At the PBEsol ΔSCF on r2SCAN+rVV10 geometries level, an O atom (bonded to C and Al; accepting an H bond from O) of intact adsorbed AlMe2(OiPr) on α-SiO₂(0001) (quartz) with 9.7 geminal Si–OH groups per nm² (coverage 0.70 per nm²) (remark: its lab check passed, but had no case like this) shows an O 1s core ionization energy (relative to the vacuum level of the surface with no adsorbate, calibrated using one experimental peak) of 536.65 eV and a XPS chemical shift of O 1s from the substrate component of -1.33 eV.